Simulation summary

According to HSE06 hybrid DFT, substitutional defect Na_W in an unsupported 2H-WSe2 sheet one monolayer thick (remark: a lower bound, as the guest's own compounds aren't counted; not checked against measurements) has a formation energy when neutral (W-rich, with Na from bcc Na) of 4.58 eV and a formation energy when neutral (Se-rich, with Na from bcc Na) of 2.63 eV.

According to rev-vdW-DF2, vacancy–substitutional complex V_Se–W_Mo in a freestanding 2H-MoSe2 sheet (remark: not checked against measurements) has a formation energy when neutral (from bcc W, bcc Mo and solid Se) of 3.00 eV.

At the HSE06 hybrid DFT level, O on S's site beside a vacancy of S in the same plane in free-standing monolayer 2H-MoS2 (remark: not checked against measurements) shows a formation energy when neutral (from O2 gas and α-S) of 1.88 eV.

At the rev-vdW-DF2 level, O on B's site beside a vacancy of N in free-standing monolayer h-BN (remark: the same atoms are lower as another defect; not checked against measurements) shows a formation energy when neutral (from O2 gas, α-B and N2 gas) of 8.98 eV.

According to HSE06 hybrid DFT, substitutional defect Ti_Te in an unsupported 2H-MoTe2 sheet one monolayer thick (remark: not checked against measurements) has a formation energy when neutral (from hcp Ti and solid Te) of 1.94 eV.

At the HSE06 hybrid DFT level, H_ad on free-standing ML 2H-WS2 (remark: not checked against measurements) shows a formation energy when neutral (from H2 gas) of 1.93 eV.

According to r²SCAN+rVV10, a single fluorine atom adsorbed on a suspended InSe monolayer (remark: the same atoms are lower as another defect; not checked against measurements) has a formation energy when neutral (from F2 gas) of -1.41 eV.

At the rev-vdW-DF2 level, an adatom of In on free-standing monolayer 1T-HfS2 (remark: depends on the cell's size; not checked against measurements) shows a formation energy when neutral (from solid In) of 0.08 eV.